Simulation summary

r2SCAN+rVV10 predicts that Ag3/H-Si(111), with one H on every top Si atom (lowest-energy geometry found, no chemical reaction with the support) (remark: this method missed its lab check) has a binding energy per atom against isolated adatoms (positive if bound) of 0.82 eV, an energy to detach one atom as an isolated adatom of 1.16 eV, an energy per atom relative to the bulk metal of 1.73 eV and a binding energy per atom against free atoms (positive if bound) of 1.45 eV.
harmonic transition-state theory on r2SCAN+rVV10//rev-vdW-DF2 gives the reaction Ru(acac)* + O* → Ru(CH3C(O)CHC(CH2)O)* + OH* on Ru(10-11) (acac: acetylacetonate) (remark: the same calculation in rev-vdW-DF2 missed its lab check on barriers; close to its periodic image, so may depend on the cell's size; the barrier may be too low, as DFT didn't follow the whole path) a log10 of the forward rate constant in s⁻¹ (200 °C, per site at unit coverages) of 1.3, a log10 of the forward rate constant in s⁻¹ (300 °C, per site at unit coverages) of 3.3 and a log10 of the forward rate constant in s⁻¹ (400 °C, per site at unit coverages) of 4.7.
r2SCAN-D4/SMD//B3LYP-D4 predicts that the aqueous cleavage of the Si-O bond of Si(OSi(OH)3)(OH)2-OSi(OH)3 (a cluster model of SiO2) by HF with H3O⁺ (3 further explicit waters, etchant at 1 mol/L, its parts already together, an alternative to the lowest path found, associative path) (remark: this method missed its lab check) has a Gibbs energy barrier at 25 °C (largest rise from the reactants or any minimum reached first) of 50.2 kJ/mol.
HSE06 (partly with r2SCAN force constants) + T-matrix and Boltzmann transport gives Fe on Ga's site in alpha-Ga2O3 (R-3c) (neutral, 5 unpaired electrons, 1e20 defects/cm³) (remark: the same calculation in r2SCAN missed its lab check; leaves out scattering by the defect's spin or reorientation) a mean phonon-defect scattering rate from the mass change alone (1.5 THz) of 0.010 ns⁻¹, a mean phonon-defect scattering rate from the mass change alone (2 THz) of 0.035 ns⁻¹, a mean phonon-defect scattering rate from the mass change alone (3 THz) of 0.24 ns⁻¹, a mean phonon-defect scattering rate from the mass change alone (4 THz) of 1.5 ns⁻¹, a mean phonon-defect scattering rate from the mass change alone (6 THz) of 4.2 ns⁻¹ and a mean phonon-defect scattering rate from the mass change alone (8 THz) of 6.0 ns⁻¹.
HSE06-D3(BJ)//r2SCAN+rVV10 gives the reaction Al* + 3 F* + 2 HBr(g) → Al vacancy + AlFBr2(g) + 2 HF(g) at a top Al atom (originally bonded to 5 F) on α-AlF3(01-12) at its fivefold-coordinated site (surface unit cell of 1.92 nm²) (remark: r2SCAN+rVV10 missed its lab check on which materials etch) an overall reaction energy per atom removed of 5.50 eV.
r2SCAN-D4//ωB97X-D3(BJ) gives the gas-phase dissociative ionization e⁻ + AlH2(NHMe) → AlH(NHMe) + H⁺ + 2 e⁻ (remark: not checked against measurements) a thermochemical threshold energy at 0 K of 17.07 eV.
HSE06 on r2SCAN geometries gives a Zn atom (bonded to 4 O; 3.86 Å from the defect) at interstitial H (charge -1; as H on metal; nearest metals In at 1.8 Å, Zn at 2.3 Å, Zn at 2.6 Å, Zn at 2.7 Å and In at 3.2 Å) in amorphous In-Zn oxide (In:Zn = 1:1) (remark: such values missed their lab check; a learned potential made the glass; usually not the lowest form at this charge) a quadrupole coupling C_Q of ⁶⁷Zn of 39.0 MHz.
r2SCAN on r2SCAN+rVV10 geometries predicts that a free-standing (001) film of 6 cation layers cut from polar orthorhombic (Pca21) HfO2 (polar axis c, 1×2 cell, with 2 × (OH⁻ added on the positive face and H⁺ added on the negative face), doped with 1 Ba for Hf and 1 O vacancy per 52 Å² cell, dopants in the middle layers) (remark: not checked against measurements; the doped film is only metastable; includes a lasting rearrangement of the host; sensitive to the arrangement of H; its sign can depend on which middle layer the dopants took) has a change on doping in the vacuum-level step (polarization's positive face minus polarization's negative face) of -0.48 eV.